trigonal Br₆MnRb₂ (P3̄m1) was studied in r2SCAN+U, where its net magnetic moment μ equals 0.00 μ_B/atom.